{"compound": "LaFeF6", "space_group": "Fm-3m", "system": "-1.6% biaxial strain in the (110) plane", "method": "r2SCAN meta-GGA", "remark": "without LO-TO splitting", "maximum zone-center phonon frequency (no LO-TO splitting) [cm⁻¹]": 625}
{"compound": "SrAu5", "space_group": "P6/mmm", "system": "on the lattice of SrPt5", "method": "DFT (PBEsol)", "remark": "without LO-TO splitting", "maximum zone-center phonon frequency (no LO-TO splitting) [cm⁻¹]": 238}
{"compound": "Tl2SbBi", "space_group": "I-42d", "method": "r2SCAN meta-GGA", "remark": "without LO-TO splitting", "maximum zone-center phonon frequency (no LO-TO splitting) [cm⁻¹]": 140}
{"compound": "GaAlAsSb", "space_group": "Pmc21", "system": "(100) biaxial strain, ε = -0.5%", "method": "DFT (PBEsol)", "remark": "without LO-TO splitting", "maximum zone-center phonon frequency (no LO-TO splitting) [cm⁻¹]": 352}
{"compound": "V3Al", "space_group": "P4/mmm", "system": "-1.6% biaxial strain in the (100) plane", "method": "DFT (PBEsol)", "remark": "without LO-TO splitting", "maximum zone-center phonon frequency (no LO-TO splitting) [cm⁻¹]": 344}
{"compound": "Au2AgZn", "space_group": "R-3m", "method": "MACE-MPA-0 (machine-learned potential)", "remark": "without LO-TO splitting", "maximum zone-center phonon frequency (no LO-TO splitting) [cm⁻¹]": 173}
{"compound": "PbO", "space_group": "P63/mmc", "method": "r2SCAN meta-GGA", "remark": "without LO-TO splitting", "maximum zone-center phonon frequency (no LO-TO splitting) [cm⁻¹]": 385}
{"compound": "SiSn", "space_group": "Amm2", "method": "HSE06 hybrid DFT", "remark": "without LO-TO splitting", "maximum zone-center phonon frequency (no LO-TO splitting) [cm⁻¹]": 405}
{"compound": "AlInGa2As3Sb", "space_group": "Amm2", "system": "(001) biaxial strain, ε = +1.5%", "method": "PET-MAD-S 1.6 (machine-learned potential)", "remark": "without LO-TO splitting", "maximum zone-center phonon frequency (no LO-TO splitting) [cm⁻¹]": 315}
{"compound": "MnFe2Ni", "space_group": "I4/mmm", "method": "MACE-MPA-0 (machine-learned potential)", "remark": "without LO-TO splitting", "maximum zone-center phonon frequency (no LO-TO splitting) [cm⁻¹]": 239}
{"compound": "Rb2GeF2Cl4", "space_group": "C2/m", "method": "HSE06 hybrid DFT", "remark": "without LO-TO splitting", "maximum zone-center phonon frequency (no LO-TO splitting) [cm⁻¹]": 602}
{"compound": "CdZrIrNi", "space_group": "F-43m", "method": "SevenNet-l3i5 (machine-learned potential)", "remark": "without LO-TO splitting", "maximum zone-center phonon frequency (no LO-TO splitting) [cm⁻¹]": 138}
{"compound": "NiPtH6", "space_group": "R-3", "method": "HSE06 hybrid DFT", "remark": "without LO-TO splitting", "maximum zone-center phonon frequency (no LO-TO splitting) [cm⁻¹]": 2123}
{"compound": "La2AsTe", "space_group": "P4/mmm", "system": "keeping the La2AsSe lattice", "method": "SevenNet-0 (machine-learned potential)", "remark": "without LO-TO splitting", "maximum zone-center phonon frequency (no LO-TO splitting) [cm⁻¹]": 171}
{"compound": "ZrIrSi", "space_group": "Pnma", "method": "PET-OMAD-S (machine-learned potential)", "remark": "without LO-TO splitting", "maximum zone-center phonon frequency (no LO-TO splitting) [cm⁻¹]": 392}
{"compound": "In3Ga5Se5S3", "space_group": "P3m1", "method": "MACE-MPA-0+D3(BJ) (machine-learned potential)", "remark": "without LO-TO splitting", "maximum zone-center phonon frequency (no LO-TO splitting) [cm⁻¹]": 313}
{"compound": "Mn3Pb", "space_group": "Pm-3m", "method": "r2SCAN meta-GGA", "remark": "not the ground state; doubtful; without LO-TO splitting", "maximum zone-center phonon frequency (no LO-TO splitting) [cm⁻¹]": 167}
{"compound": "Ga3AlAs4", "space_group": "R3m", "system": "on the lattice of Ga3AlP4", "method": "PET-OMAD-S+D3(BJ) (machine-learned potential)", "remark": "without LO-TO splitting", "maximum zone-center phonon frequency (no LO-TO splitting) [cm⁻¹]": 430}
{"compound": "SrPbF4", "space_group": "R-3m", "method": "PET-MAD-S 1.6 (machine-learned potential)", "remark": "without LO-TO splitting", "maximum zone-center phonon frequency (no LO-TO splitting) [cm⁻¹]": 302}
{"compound": "gamma-TiAl", "space_group": "P4/mmm", "system": "+1.2% shear strain between [001] and [110]", "method": "EAM (force field)", "remark": "without LO-TO splitting", "maximum zone-center phonon frequency (no LO-TO splitting) [cm⁻¹]": 412}
{"compound": "Sn3S2Se4", "space_group": "P-3m1", "method": "DFT-LDA", "remark": "without LO-TO splitting", "maximum zone-center phonon frequency (no LO-TO splitting) [cm⁻¹]": 317}
{"compound": "SrCu2SiSe2Te2", "space_group": "C2", "method": "PET-MAD-S 1.6 (machine-learned potential)", "remark": "without LO-TO splitting", "maximum zone-center phonon frequency (no LO-TO splitting) [cm⁻¹]": 406}
{"compound": "Sn2Ge3Si3", "space_group": "R3m", "method": "r2SCAN meta-GGA", "remark": "without LO-TO splitting", "maximum zone-center phonon frequency (no LO-TO splitting) [cm⁻¹]": 426}
{"compound": "Zn2HfO4", "space_group": "C2/m", "system": "(010) biaxial strain, ε = +1%", "method": "r2SCAN meta-GGA", "remark": "without LO-TO splitting", "maximum zone-center phonon frequency (no LO-TO splitting) [cm⁻¹]": 725}
{"compound": "GeP2", "space_group": "Pa-3", "system": "at a pressure of 16 GPa", "method": "HSE06 hybrid DFT", "remark": "without LO-TO splitting", "maximum zone-center phonon frequency (no LO-TO splitting) [cm⁻¹]": 543}
{"compound": "InScO3", "space_group": "R3c", "method": "DFT (PBEsol)", "remark": "without LO-TO splitting", "maximum zone-center phonon frequency (no LO-TO splitting) [cm⁻¹]": 624}
{"compound": "V2MoSi", "space_group": "P42/mmc", "method": "DFT (PBEsol)", "remark": "without LO-TO splitting", "maximum zone-center phonon frequency (no LO-TO splitting) [cm⁻¹]": 382}
{"compound": "HfZr2MoN4", "space_group": "P-6m2", "method": "PET-MAD-S 1.6 (machine-learned potential)", "remark": "without LO-TO splitting", "maximum zone-center phonon frequency (no LO-TO splitting) [cm⁻¹]": 644}
{"compound": "LiRuF6", "space_group": "P312", "system": "(0001) biaxial strain, ε = -1.2%", "method": "SevenNet-l3i5+D3(BJ) (machine-learned potential)", "remark": "without LO-TO splitting", "maximum zone-center phonon frequency (no LO-TO splitting) [cm⁻¹]": 623}
{"compound": "Zr6CSb", "space_group": "R-3", "method": "DFT (PBEsol)", "remark": "without LO-TO splitting", "maximum zone-center phonon frequency (no LO-TO splitting) [cm⁻¹]": 609}
{"compound": "CaSeS", "space_group": "Cmcm", "method": "rev-vdW-DF2", "remark": "without LO-TO splitting", "maximum zone-center phonon frequency (no LO-TO splitting) [cm⁻¹]": 340}
{"compound": "Zn3S2Se", "space_group": "P3m1", "method": "DFT (PBEsol)", "remark": "without LO-TO splitting", "maximum zone-center phonon frequency (no LO-TO splitting) [cm⁻¹]": 332}